DFT results

dangling bond of C3≡Si• type near the SiO2 interface with both polar faces of 4H-SiC (model 3), 0.6 Å into the 4H-SiC from interface 1, the Si face, (0001), of 4H-SiC against SiO2, total charge 0, reaction: Si• + H2O → Si-OH + H
functional: r2SCAN+rVV10
remark: one path at one site in one model; the released atom ends up bonded, not free; not checked against measurements
initial-state energy, E_IS, with the lone neutral dangling bond and H2O in the gas phase as the energy zero: -0.42 eV
final-state energy relative to the isolated neutral dangling bond and gas-phase H2O: -2.81 eV